Computed values

DFT-PBEsol gives ScAg2BiS4 in P2/m a volume of 20 Å³ per atom.
DFT-r2SCAN gives BiIn2FeO6 in R3 (remark: not the ground state) a volume of 13 Å³ per atom.
DFT-PBEsol predicts that Ta6Mo in I4/mmm (at 3 GPa) has a volume of 17 Å³ per atom.
HSE06+D3(BJ) gives Mg2ScAs2 in P-3m1 (-1% biaxial strain in the (10-10) plane) a volume of 19 Å³ per atom.